Pd₂Ge₃ (P6₃/mmc, #194); rVV10; formation energy: -0.22 eV per atom
BiH₃ (Ama2, #40); HSE06+D3(BJ); V/N: 16.7 Å3/atom
La₂AsPO₈ (I4̄, #82), [100] axis strained uniaxially by -1%; PET-OMAD-S (machine-learned potential) (remark: doubtful: the cells may differ in a second way, such as a distortion that only some of them made, so their differences needn't come from the stated change); V/N: 13.2 Å3/atom
Pd₁₂CuSn₃ (P4/mmm, #123); PBEsol; calculated E_gap: 0.00 eV
Ba2UCdO6 (Fm-3m); PBE0-1/3; calculated Eg (direct): 5.444 eV
Co₂PtCu₂ (R3̄m, #166); r²SCAN-L; magnetic moment per atom: 0.73 Bohr magnetons per atom
C18H10Cl2P2O4 (P21/c); optB86b-vdW (remark: doubtful: it includes the strain energy of another functional's geometry); formation energy: -0.15 eV per atom
Zr₂NbNi₄Si₄ (Imm2, #44); SOGGA (remark: doubtful: it includes the strain energy of another functional's geometry); formation energy: -0.93 eV per atom
Nb₃Mo₂Co (Cmmm, #65); MACE-MPA-0 (machine-learned potential); isotropic shear modulus μ (Hill approximation): 68.14 GPa; modulus of elasticity (Hill average): 185.3 GPa; Hill-averaged Poisson ratio: 0.360; polycrystalline longitudinal sound velocity: 5.860 km s⁻¹; S-wave velocity of the polycrystalline material: 2.743 km s⁻¹; θD from the mean sound velocity: 363.5 K
VFeCoNi (Pmmm); PBEsol (remark: doubtful); V/N: 10.7 Å3/atom
Mg₃MoN₃ (Cmcm, #63), (001)-plane biaxial strain: +0.8%; PBEsol; density of states within about 0.4 eV of the Fermi energy: 0.138 states/eV per atom; ΔE vs. the undeformed cell: 1.269 meV/atom; average of the two in-plane principal stresses (tension taken as positive): 2.289 GPa
Si₄Ge₃Sn (Amm2, #38), at a pressure of 1 GPa; GFN1-xTB (tight binding); V/N: 23.6 Å3/atom
Mo₃WO₁₂ (Cm, #8), (001)-plane biaxial strain: +2%; rev-vdW-DF2; ΔE vs. the undeformed cell: 7.357 meV/atom; average of the two in-plane principal stresses (tension taken as positive): 4.574 GPa
Ti₂Co₃Al (P4/mmm, #123), (001)-plane biaxial strain: -1.5%; optB88-vdW+SOC; calculated E_gap: 0.00 eV
YInS2 (R-3m); r2SCAN; θD from the mean sound velocity: 274.7 K
V₄CdO₁₀ (Amm2, #38); r2SCAN; formation energy: -2.35 eV per atom